Calculated properties

A surface Ru atom (bonded to 9 Ru, and to O of the adsorbate; 1.1 Å below the adsorbate-free surface's top heavy atom; one of 2 alike) beside adsorbed atomic O on Ru(0001), with a quarter layer of O in hcp hollows (2×2) (coverage 0.99 per nm²) was studied in PBEsol ΔSCF on r²SCAN+rVV10 geometries (remark: a bond of the surface opens), where its core-level Ru 3d5/2 binding energy (from the Fermi level, calibrated to one measured line) equals 280.07 eV and its core-level Ru 3d5/2 binding-energy shift (relative to the substrate's own line) equals 0.08 eV.